{"compound": "SiBiTe3", "space_group": "P-31m, trigonal", "system": "ultrathin sheet, 1-layer", "method": "HSEsol", "ionization energy [eV]": 5.7}
{"compound": "cubic Laves phase GdIr2", "system": "Hf substitutional on Gd, 1 out of 8", "method": "PBEsol", "lattice constant a [Å]": 7.491, "mean distance from the doped site to its 16 nearest neighbours [Å]": 3.103, "change in volume per atom [%]": -0.893}
{"compound": "Ga2Te5", "space_group": "I4/m", "method": "PBEsol", "hole mass (harmonic mean over directions) [m_e]": 0.297, "shear modulus (Hill average) [GPa]": 19.90, "Young's modulus (Hill average) [GPa]": 46.18, "elastic constant C11 [GPa]": 49.79, "elastic constant C12 [GPa]": 1.88, "elastic constant C13 [GPa]": 9.63}
{"compound": "Tl2ZrSe3", "space_group": "P21/m, monoclinic", "system": "neutral Se vacancy (3-fold site), 24-atom supercell", "method": "HSE06", "calculated widest gap near the Fermi level [eV]": 1.192, "calculated gap between filled and empty levels [eV]": 0.383}
{"compound": "SrPd3Si", "space_group": "C2/m", "method": "PBEsol", "density of states within about 0.4 eV of the Fermi level [states/eV per atom]": 0.387}
{"compound": "LaRh2Zn5", "space_group": "Immm, orthorhombic", "system": "(010) surface plane, 7.5 Å thin film", "method": "HSE06", "density of states within about 0.2 eV of the Fermi level [states/eV per atom]": 0.390}
{"compound": "CaZrO3", "system": "slab model of the (010) surface, ~10 Å thick, indexed on the ordered crystal's axes", "method": "HISS", "calculated band gap [eV]": 3.3}
{"compound": "CaPd12Sn3", "space_group": "P4/mmm, tetragonal", "method": "HSE06", "bulk modulus [GPa]": 141}